DFT results

[ωB97M-V//r²SCAN+rVV10] amorphous Si2N2O (1.7 NH2/nm², 3.4 OH/nm², 3.4 NH/nm²), reaction N-H* + GeH4 → N-GeH3* + H2, A = 1.18 nm² per cell (remark: r2SCAN+rVV10 missed its lab check on barriers; its edge-sharing tetrahedra may be unusually reactive; one patch of a glass that a learned potential made; the slab has a lower form): E_TS − E_IS, with the adsorbed state as initial state (IS) = 1.97 eV, transition-state energy relative to the separated reactants = 1.64 eV
[ωB97M-V//r²SCAN+rVV10] OH-covered SiO2 (0001) surface (α-quartz model) with 9.7 silanediol-type hydroxyls per nm², counted as OH, etch step (*O)2Si(OH)2 + H2O(g) → (*O)Si(OH)3 + *OH (H2O breaking the Si-O back bond), surface area of 1.44 nm² per cell (remark: r2SCAN+rVV10 missed its lab check on barriers): forward activation barrier starting from the adsorbed reactant = 1.91 eV, transition-state energy relative to the separated reactants = 1.47 eV, reverse reaction barrier = 1.20 eV
[optB88-vdW//r²SCAN+rVV10] clean Ru(0001), reaction HfCp(OMe)3 → Hf(C5H5)(OMe)2* + OMe* (HfCp(OMe)3 = (cyclopentadienyl)trimethoxohafnium), A = 1.01 nm² per cell (remark: r2SCAN+rVV10 missed its lab check on barriers): E_TS − E_IS, with the adsorbed state as initial state (IS) = 0.54 eV, transition-state energy relative to the separated reactants = -1.93 eV
[r²SCAN+rVV10] 4H-SiC(0001), with one H on each top Si atom, etch step (*C)3SiH + OH(g) → (*C)3Si• + H2O(g) (OH• taking H), 0.98 nm² cell (remark: this method missed its lab check on barriers; a lower path may exist; no saddle was found; on the hexagonally stacked one of this polytype's two terraces; semilocal DFT tends to lower or remove radicals' barriers): E_a from the start of the path = 0.00 eV, effective barrier (largest energy rise from an earlier to a later state along the pathway, including desorption) = 0.16 eV